Within r2SCAN+rVV10, Pd2SbTe2 (space group P63/mmc) is found to have an unscreened free-carrier plasma energy ħω_p of 4.66 eV, a minimum principal-axis bare plasma energy ħω_p,min of 4.57 eV, a lowest bulk plasmon energy of 17.25 eV, a plasmonic FOM (−Re ε/Im ε) at 633 nm of 0.36, a solar absorptance of an opaque sample of 31 % and a visible light transmission (VLT) through a 10 nm film of 20 %. Within r²SCAN, Mg$_3$RhAu (space group Cmcm, no. 63) is found to have an unscreened free-carrier plasma energy ħω_p of 5.76 eV, a minimum principal-axis bare plasma energy ħω_p,min of 4.48 eV, a lowest bulk plasmon energy of 10.97 eV, a plasmonic FOM (−Re ε/Im ε) at 633 nm of 0.47, a solar absorptance of an opaque sample of 32 % and a visible light transmission (VLT) through a 10 nm film of 32 %. Within r²SCAN, Ba$_3$Mg$_2$Ag$_4$ (space group C2/m, no. 12) is found to have an unscreened free-carrier plasma energy ħω_p of 3.29 eV, a minimum principal-axis bare plasma energy ħω_p,min of 2.60 eV, a lowest bulk plasmon energy of 8.01 eV, a plasmonic FOM (−Re ε/Im ε) at 633 nm of 0.98, a solar absorptance of an opaque sample of 33 % and a visible light transmission (VLT) through a 10 nm film of 45 %. Ni5CuGe3 (space group P63/mcm) was studied in r²SCAN, where its unscreened free-carrier plasma energy ħω_p equals 4.32 eV, its minimum principal-axis bare plasma energy ħω_p,min equals 4.14 eV, its lowest bulk plasmon energy equals 18.85 eV, its plasmonic FOM (−Re ε/Im ε) at 633 nm equals 0.00, its solar absorptance of an opaque sample equals 44 % and its visible light transmission (VLT) through a 10 nm film equals 36 %. Mg5Rh4Pd (space group P4/mmm) was studied in r²SCAN, where its unscreened free-carrier plasma energy ħω_p equals 6.02 eV, its minimum principal-axis bare plasma energy ħω_p,min equals 5.11 eV, its lowest bulk plasmon energy equals 15.11 eV, its plasmonic FOM (−Re ε/Im ε) at 633 nm equals 0.54, its solar absorptance of an opaque sample equals 32 % and its visible light transmission (VLT) through a 10 nm film equals 33 %. Nb$_{14}$IrPd (space group Cmmm, no. 65) was studied in r²SCAN, where its unscreened free-carrier plasma energy ħω_p equals 5.05 eV, its minimum principal-axis bare plasma energy ħω_p,min equals 4.48 eV, its lowest bulk plasmon energy equals 11.32 eV, its plasmonic FOM (−Re ε/Im ε) at 633 nm equals 0.42, its solar absorptance of an opaque sample equals 30 % and its visible light transmission (VLT) through a 10 nm film equals 18 %. La$_2$Zn$_{15}$Ga$_2$ (space group R$\bar{3}$m, no. 166) was studied in r²SCAN, where its unscreened free-carrier plasma energy ħω_p equals 4.28 eV, its minimum principal-axis bare plasma energy ħω_p,min equals 4.02 eV, its lowest bulk plasmon energy equals 12.62 eV, its plasmonic FOM (−Re ε/Im ε) at 633 nm equals 0.09, its solar absorptance of an opaque sample equals 32 % and its visible light transmission (VLT) through a 10 nm film equals 10 %. YCoAl$_2$ (space group Cmcm, no. 63) was studied in r²SCAN, where its unscreened free-carrier plasma energy ħω_p equals 3.68 eV, its minimum principal-axis bare plasma energy ħω_p,min equals 2.96 eV, its lowest bulk plasmon energy equals 15.18 eV, its solar absorptance of an opaque sample equals 44 %, its visible light transmission (VLT) through a 10 nm film equals 25 % and its width of the hyperbolic region equals 0.00 eV. Within r²SCAN, V$_5$MnRu$_4$ (space group P4/mmm, no. 123) is found to have an unscreened free-carrier plasma energy ħω_p of 4.73 eV, a minimum principal-axis bare plasma energy ħω_p,min of 3.55 eV, a lowest bulk plasmon energy of 10.83 eV, a solar absorptance of an opaque sample of 37 %, a visible light transmission (VLT) through a 10 nm film of 14 % and a width of the hyperbolic region of 0.00 eV. Ir3Ga (space group I4/mmm) was studied in r²SCAN, where its unscreened free-carrier plasma energy ħω_p equals 3.30 eV, its minimum principal-axis bare plasma energy ħω_p,min equals 2.40 eV, its lowest bulk plasmon energy equals 15.35 eV, its solar absorptance of an opaque sample equals 38 %, its visible light transmission (VLT) through a 10 nm film equals 11 % and its width of the hyperbolic region equals 0.00 eV. Within r2SCAN+rVV10, HgGeSe (space group P21/m) is found to have an unscreened free-carrier plasma energy ħω_p of 3.18 eV, a minimum principal-axis bare plasma energy ħω_p,min of 2.42 eV, a lowest bulk plasmon energy of 14.84 eV, a solar absorptance of an opaque sample of 48 %, a visible light transmission (VLT) through a 10 nm film of 19 % and a width of the hyperbolic region of 0.07 eV. Ti$_2$Pd$_3$Pt$_3$ (space group P6$_3$/mmc, no. 194) was studied in r²SCAN, where its unscreened free-carrier plasma energy ħω_p equals 2.57 eV, its minimum principal-axis bare plasma energy ħω_p,min equals 2.31 eV, its lowest bulk plasmon energy equals 10.21 eV, its solar absorptance of an opaque sample equals 39 %, its visible light transmission (VLT) through a 10 nm film equals 9 % and its width of the hyperbolic region equals 0.00 eV. Within r²SCAN, Sc3Pt (space group Pnma) is found to have an unscreened free-carrier plasma energy ħω_p of 1.89 eV, a minimum principal-axis bare plasma energy ħω_p,min of 1.67 eV, a lowest bulk plasmon energy of 12.71 eV, a plasmonic FOM (−Re ε/Im ε) at 633 nm of 0.08, a solar absorptance of an opaque sample of 48 % and a visible light transmission (VLT) through a 10 nm film of 29 %. Within r²SCAN, BaAg4F12 (space group Im-3m) is found to have an unscreened free-carrier plasma energy ħω_p of 3.75 eV, a lowest bulk plasmon energy of 3.50 eV, an extent of the optically clear region above the plasmon energy of 3.47 eV, a plasmonic FOM (−Re ε/Im ε) at 633 nm of 3.4, a solar absorptance of an opaque sample of 28 % and a visible light transmission (VLT) through a 10 nm film of 88 %. Within r²SCAN, Sr$_2$Ca$_2$Pd$_{15}$ (space group R$\bar{3}$m, no. 166) is found to have an unscreened free-carrier plasma energy ħω_p of 3.01 eV, a minimum principal-axis bare plasma energy ħω_p,min of 2.84 eV, a lowest bulk plasmon energy of 7.27 eV, a plasmonic FOM (−Re ε/Im ε) at 633 nm of 0.30, a solar absorptance of an opaque sample of 39 % and a visible light transmission (VLT) through a 10 nm film of 28 %. Within r²SCAN, Ca$_3$Ag$_8$ (space group C2/m, no. 12) is found to have an unscreened free-carrier plasma energy ħω_p of 5.12 eV, a minimum principal-axis bare plasma energy ħω_p,min of 4.04 eV, a lowest bulk plasmon energy of 3.70 eV, an extent of the optically clear region above the plasmon energy of 0.00 eV, a plasmonic FOM (−Re ε/Im ε) at 633 nm of 1.3 and a solar absorptance of an opaque sample of 24 %.